DFT results

We ran r2SCAN meta-GGA on Fr1 Na2 Nb1 O4 (I-42m) and found that its average electron effective mass is 0.56 m₀.

When B4 Ti3 W1 (Pm) is calculated with r2SCAN meta-GGA, the Ti-3d N(EF) per eV per Ti atom is 0.68, the W-5d N(EF) per eV per W atom is 0.64 and the B-2p N(EF) per eV per B atom is 0.069.

We ran r²SCAN+rVV10 shifted to the HSE06 gap on C14H10F6N2 (P-1) and found that its absorption threshold for vertical transitions at α = 1 μm⁻¹ is 4.08 eV, its computed absorption onset relative to the band gap is 0.00 eV, its absorption threshold for vertical transitions at α = 10 μm⁻¹ is 4.37 eV, its 589 nm absorption coefficient due to k-conserving transitions is 0.00 per μm and its ideal solar conversion efficiency of a 0.5 micron thick PV cell without phonon-assisted absorption is 0.0 %.

We ran HSE06 hybrid DFT on Rb2ScNpSe4 (P2/m) and found that its computed E_gap is 1.46 eV.

When B2 Ca1 La1 Pt8 (P6/mmm) is calculated with r2SCAN meta-GGA, the atomic volume is 16.6 Å³/atom.

When Fe4 Ge2 Yb1 (P42/mnm) is calculated with r2SCAN meta-GGA, the reflectance at 450 nm is 45 %, the reflectance at 550 nm is 49 %, the reflectance at 633 nm is 54 % and the reflectance at 650 nm is 54 %.

When Ge1 La2 Zn3 (Pmm2) is calculated with r2SCAN meta-GGA, the net magnetic moment μ is 0.16 Bohr magnetons per atom.

When La1 Sr8 (I4/mmm) is calculated with r2SCAN meta-GGA, the D(EF) is 0.92 per eV per atom.